Simulation summary

When a (100)-oriented Pd3Fe surface in I4/mmm (film thickness 5.8 Å) is calculated with GGA-PBEsol, the work function Φ is 4.81 eV.
When a (110)-oriented GaCu2Ti surface in Fm-3m (film thickness 6.3 Å) is calculated with LDA, the work function Φ is 4.82 eV.
When a (10-10)-oriented In3PdRh2Y3 surface in P-62m (film thickness 19.4 Å) is calculated with r²SCAN, the work function Φ is 3.34 eV.
When a slab cut parallel to the (001) plane of Zn5Mn2 (film thickness ca. 10 Å, Miller–Bravais indices {11-23} in the hexagonal parent, Cr substitution at the outermost Mn positions) is calculated with r²SCAN, the work function Φ is 3.91 eV.
When a (001)-oriented Pt4Rh3Ru2 surface in C2/m (film thickness 11.6 Å) is calculated with mBEEF, the work function Φ is 5.48 eV.
When a slab cut parallel to the (110) plane of RhTiAs (approximately 8 Å thick, indexed in the ordered unit cell, with Sb on the outermost As sites) is calculated with r2SCAN-L, the work function Φ is 4.20 eV.
We ran HSE06 on a (010)-oriented FeMnGe surface in Pmmn (film thickness 9.4 Å) and found that its work function Φ is 4.44 eV.
We ran HSE12s+SOC on a neutral Cl-on-Os antisite defect in a sheet of OsO2Cl2 (20-site supercell) and found that its work function Φ is 7.80 eV.
We ran r²SCAN on a (010)-oriented AlCoMnB2 surface in Amm2 (film thickness 8.7 Å) and found that its work function Φ is 4.86 eV.
We ran GGA-PBEsol on a (110)-oriented PdPtMn2 surface in Pmmm (film thickness 8.9 Å) (remark: not the ground state) and found that its work function Φ is 4.71 eV.
When a (100)-oriented Ni2RuW surface in I4/mmm (film thickness 3.6 Å) is calculated with optPBE-vdW, the work function Φ is 4.88 eV.
We ran SCAN+rVV10 on a two-dimensional crystal of Bi2InTe4 in R-3m (2-layer-thick film) and found that its work function Φ is 4.74 eV.
We ran GAM on the (110) surface of PdAgZnIn in F-43m (6.8 Å film) and found that its work function Φ is 4.25 eV.
When the (110) surface of VNi in P4/nmm (10.4 Å film) is calculated with WC, the work function Φ is 4.47 eV.
When a (100)-oriented Rb3O4F surface in I4/mmm (film thickness 10.1 Å) is calculated with GGA-PBEsol, the work function Φ is 3.62 eV.
When a (110) film of Zr2NbIn (about 12 Å thick) is calculated with OFR2, the work function Φ is 4.20 eV.